{"compound": "Fe₃VAg₄O₈", "space_group": "P1", "method": "PBE+U", "magnetic moment per atom [μ_B/atom]": 0.19}
{"compound": "CoCu2Al", "space_group": "R-3m", "method": "DFT (LDA)", "magnetic moment per atom [μ_B/atom]": 0.37}
{"compound": "CrPdBa₃O₆", "space_group": "C2/c", "method": "PBE+U", "magnetic moment per atom [μ_B/atom]": 0.00}
{"compound": "B2 MnNi", "space_group": "Pm-3m", "method": "DFT (LDA)", "magnetic moment per atom [μ_B/atom]": 2.10}
{"compound": "MnInZnO₄", "space_group": "Imma", "method": "PBE+U", "magnetic moment per atom [μ_B/atom]": 0.00}
{"compound": "ZnNi₄Mn₂Ge", "space_group": "C2/m", "method": "WC", "magnetic moment per atom [μ_B/atom]": 0.99}
{"compound": "Mn₂Cd₃Te₅", "space_group": "R-3m", "system": "ferromagnetic", "method": "DFT (PBEsol)", "magnetic moment per atom [μ_B/atom]": 0.90}
{"compound": "VTi₂Tl₆F₁₈", "space_group": "P-3m1", "method": "DFT (r2SCAN)", "magnetic moment per atom [μ_B/atom]": 0.04}
{"compound": "NiClI", "system": "sheet, +1% biaxial strain in its plane", "method": "PBE+U", "magnetic moment per atom [μ_B/atom]": 0.67}
{"compound": "NiFeB", "space_group": "Amm2", "system": "uniaxially strained by +1.5% along [001], zero transverse strain", "method": "DFT (PBE)", "magnetic moment per atom [μ_B/atom]": 0.68}
{"compound": "Pt₂NiP₂O₁₀", "space_group": "P2₁/c", "method": "PBE+U", "magnetic moment per atom [μ_B/atom]": 0.00}
{"compound": "Zn₃PdCo", "space_group": "P4/mmm", "method": "DFT (PBE)", "magnetic moment per atom [μ_B/atom]": 0.00}
{"compound": "L12 Pt₃Fe", "space_group": "Pm-3m", "experimental value": "Pt3Fe (disordered fcc, Fm-3m): saturation moment per atom = 1 μB (disordered by cold working, low temperature)", "method": "DFT (PBE)", "remark": "not the ground state", "magnetic moment per atom [μ_B/atom]": 1.09}
{"compound": "PbV2SnO6", "space_group": "Fm-3m", "method": "AM05", "magnetic moment per atom [μ_B/atom]": 0.06}
{"compound": "NiPtFe₆", "space_group": "P4/mmm", "system": "uniaxial strain ∥ [100]: -1.5%", "method": "WC", "magnetic moment per atom [μ_B/atom]": 2.09}
{"compound": "TiNaSSe", "space_group": "Pmm2", "method": "DFT (LDA)", "magnetic moment per atom [μ_B/atom]": 0.19}